DFT results

In<sub>2</sub>Te<sub>2</sub>Se (space group I4<sub>1</sub>md)
functional: r2SCAN+rVV10 shifted to the HSE06 gap
theoretical absorption threshold measured from the band-gap energy: 0.06 eV
E<sub>onset</sub> (direct absorption, α = 10/μm): 2.85 eV
absorption coefficient at 589 nm from direct transitions: 2.0 per μm
η<sub>max</sub> of an ideal 0.5 μm thick solar cell (direct transitions only): 22.4 %

NiMnTeO<sub>6</sub> (space group P4<sub>2</sub>nm)
functional: r2SCAN+U shifted to the HSE06 gap
theoretical absorption threshold measured from the band-gap energy: 0.17 eV
E<sub>onset</sub> (direct absorption, α = 10/μm): 2.47 eV
absorption coefficient at 589 nm from direct transitions: 6.0 per μm
η<sub>max</sub> of an ideal 0.5 μm thick solar cell (direct transitions only): 23.3 %

NaAgSnBr<sub>6</sub> (space group P312)
functional: r2SCAN+rVV10 shifted to the HSE06 gap
theoretical absorption threshold measured from the band-gap energy: 0.59 eV
E<sub>onset</sub> (direct absorption, α = 10/μm): 4.14 eV
absorption coefficient at 589 nm from direct transitions: 0.085 per μm
η<sub>max</sub> of an ideal 0.5 μm thick solar cell (direct transitions only): 9.6 %

monoclinic AgInCl5 (space group C2/c, No. 15)
functional: r2SCAN+rVV10 shifted to the HSE06 gap
theoretical absorption threshold measured from the band-gap energy: 0.08 eV
E<sub>onset</sub> (direct absorption, α = 10/μm): 1.63 eV
absorption coefficient at 589 nm from direct transitions: 0.29 per μm
η<sub>max</sub> of an ideal 0.5 μm thick solar cell (direct transitions only): 19.4 %

Y4C7 (space group P21/c)
functional: r2SCAN shifted to the HSE06 gap
theoretical absorption threshold measured from the band-gap energy: 0.18 eV
E<sub>onset</sub> (direct absorption, α = 10/μm): 1.60 eV
absorption coefficient at 589 nm from direct transitions: 33 per μm
η<sub>max</sub> of an ideal 0.5 μm thick solar cell (direct transitions only): 27.7 %

Li<sub>3</sub>Ni<sub>2</sub>RuO<sub>6</sub> (space group C2/m)
functional: r2SCAN+U shifted to the HSE06 gap
theoretical absorption threshold measured from the band-gap energy: 0.22 eV
E<sub>onset</sub> (direct absorption, α = 10/μm): 2.25 eV
absorption coefficient at 589 nm from direct transitions: 0.00 per μm
η<sub>max</sub> of an ideal 0.5 μm thick solar cell (direct transitions only): 16.9 %

K<sub>3</sub>Nd<sub>3</sub>PaS<sub>8</sub> (space group R-3m)
functional: r2SCAN+rVV10 shifted to the HSE06 gap
remark: 4f levels left out
theoretical absorption threshold measured from the band-gap energy: 0.22 eV
E<sub>onset</sub> (direct absorption, α = 10/μm): 4.49 eV
absorption coefficient at 589 nm from direct transitions: 2.1 per μm
η<sub>max</sub> of an ideal 0.5 μm thick solar cell (direct transitions only): 18.7 %

Zr<sub>3</sub>Ni<sub>4</sub>Bi<sub>2</sub>Sb<sub>2</sub> (space group I-42m)
functional: r2SCAN shifted to the HSE06 gap
theoretical absorption threshold measured from the band-gap energy: 0.75 eV
E<sub>onset</sub> (direct absorption, α = 10/μm): 1.64 eV
absorption coefficient at 589 nm from direct transitions: 62 per μm
η<sub>max</sub> of an ideal 0.5 μm thick solar cell (direct transitions only): 10.1 %

RbCu(SO<sub>4</sub>)<sub>2</sub> (space group P-1)
functional: r2SCAN shifted to the HSE06 gap
theoretical absorption threshold measured from the band-gap energy: 0.03 eV
E<sub>onset</sub> (direct absorption, α = 10/μm): 2.29 eV
absorption coefficient at 589 nm from direct transitions: 0.00 per μm
η<sub>max</sub> of an ideal 0.5 μm thick solar cell (direct transitions only): 18.3 %

GeTa<sub>3</sub>(PO<sub>4</sub>)<sub>6</sub> (space group R3)
functional: r2SCAN shifted to the HSE06 gap
theoretical absorption threshold measured from the band-gap energy: 0.01 eV
E<sub>onset</sub> (direct absorption, α = 10/μm): 0.74 eV
absorption coefficient at 589 nm from direct transitions: 0.00 per μm

MgGaAlS<sub>4</sub> (space group Imma)
functional: r2SCAN shifted to the HSE06 gap
theoretical absorption threshold measured from the band-gap energy: 0.32 eV
E<sub>onset</sub> (direct absorption, α = 10/μm): 4.03 eV
absorption coefficient at 589 nm from direct transitions: 0.69 per μm
η<sub>max</sub> of an ideal 0.5 μm thick solar cell (direct transitions only): 17.5 %

Li<sub>5</sub>CeTe<sub>4</sub> (space group Immm)
functional: r2SCAN+rVV10 shifted to the HSE06 gap
theoretical absorption threshold measured from the band-gap energy: 0.63 eV
E<sub>onset</sub> (direct absorption, α = 10/μm): 3.35 eV
absorption coefficient at 589 nm from direct transitions: 0.00 per μm
η<sub>max</sub> of an ideal 0.5 μm thick solar cell (direct transitions only): 5.4 %